La3RhAl3Sn2 (P-62m, no. 189) / PBEsol / density of states within about 0.2 eV of the Fermi energy: 0.392 states/eV per atom / shear modulus (VRH average): 45.45 GPa / E_VRH: 113.4 GPa / elastic stiffness constant C11: 111.6 GPa / elastic stiffness constant C12: 44.17 GPa / elastic stiffness constant C13: 57.20 GPa
RbHgScF6 (P312, no. 149), under uniaxial strain of +2.4% in the [11-20] direction, other dimensions fixed / PBEsol / calculated Eg^dir: 3.357 eV
magnesium carbonate (P321, no. 150), ε_[0001] = +1%, uniaxial / HSE06 / calculated VBM–CBM gap: 6.9 eV
LaZnAl (Imm2, no. 44), (001) biaxial strain, ε = -1% / PBEsol (remark: without LO-TO splitting) / highest-frequency Γ mode without LO–TO splitting: 276 cm⁻¹